Simulation summary

crystal & case & method & remark & result \\
\hline
Ge-substituted anatase TiO2 (7 Ge on Ti sites per 8 formula units) & one SQS realization, zero-stress geometry, s.g. P-42m & r2SCAN+rVV10 & not checked against measurements & mean bond length of Ge 1.887 Å; effective coordination number of Ge 6; mean bond length of Ti 1.934 Å; effective coordination number of Ti 6 \\
amorphous SiO2 with 4.1 OH per nm² & reaction O-H* + SiH3Me → O-SiH2Me* + H2 (first ligand exchange), 1.45 nm² cell & RPBE//r2SCAN+rVV10 & not checked against measurements; one patch of a glass that a learned potential made & adsorption energy before reaction (negative if bound) 0.12 eV; reaction energy (from the separated reactants to the separated products) -0.52 eV; reaction energy (from the separated reactants to the separated products, at the best site found) -0.69 eV; reaction energy (from the separated reactants to the adsorbed products, before desorption) -0.50 eV; desorption energy of the gaseous product -0.02 eV \\